Computed values

- GaB₂N₃ (#44): r²SCAN formation enthalpy -0.9 eV atom⁻¹
- boron phosphide, film, in (110) orientation,, about 10 Å thick, with arsenic in place of the outermost phosphorus: LAK VBM depth below vacuum 5.5 eV
- Hf₂N₂S (#194): GGA-PBEsol volume 14 Å3/atom
- rock-salt CaSe (Fm-3m): HSEsol calculated E_gap 2.9 eV; vs observed: band gap = 3.85 eV (NaCl type, single crystal, 2 K, indirect, X conduction band to Gamma valence band)
- ferrite (iron), (001) surface, 17.0 Å thin film: GGA-PBE surface formation energy 2.5 J/m²; vs observed: Fe (Im-3m): mean surface energy = 2.1 J/m² (generally measured just below the melting point)
- lithium fluoride (#225), (001) surface, 5.9 Å thin film: PBE+D3(BJ) surface formation energy 0.7 J/m²; vs observed: LiF (Fm-3m): surface energy = 0.34 J/m² (single crystal, solid-vapour)
- AuAg7 (Pmm2), neutral Ag vacancy (site 1 of 7), 32-atom cell, Ag-rich: PET-OMat-S (machine-learned potential) formation energy 0.7 eV
- Sn2CGe (P-4m2), N substituting for C, 12.5% N: GGA-PBE electronic DOS in a window of about ±0.4 eV centered on the Fermi energy 0.234 states/eV per atom
- Be4SeS3 (P-43m): optB88-vdW mixing energy relative to BeSe and BeS in the F-43m structure 12.31 meV/atom
- MoOSe (P213), In substituting for Mo, 12.5% In: GGA-PBEsol electronic DOS in a window of about ±0.4 eV centered on the Fermi energy 0.722 states/eV per atom
- PbFI, Au substituting for Pb in a sheet, under +1.5% of biaxial strain in its plane, 1 in 8: GGA-PBE (remark: doubtful) total spin moment ms of the cell 0.110 μB, maximum site-projected spin moment 0.030 μB
- ordered In₀.₂₅Ga₀.₇₅Se₀.₅S₀.₅ (#156), Ge on the In site, 1 of 4 replaced: MACE-MPA-0+D3(BJ) (machine-learned potential) energy of substitution 0.7 eV